Within r2SCAN, the 9 O atoms (those within 4 Å of the defect) at an O vacancy holding one H (charge +1; as H on metal; the missing O was bonded to 1 In and 2 Ga; nearest metals Ga at 1.8 Å, Ga at 1.8 Å, In at 2.2 Å, Zn at 3.4 Å and In at 3.4 Å) in amorphous InGaZnO4 of low density (5.53 g/cm³) (remark: not checked against measurements; a learned potential made the glass; without the cell's charged background, about 0.2 eV higher per unit of positive charge) is found to have an average initial-state O 1s core-level binding energy shift relative to the same atoms in the defect-free structure of 0.23 eV.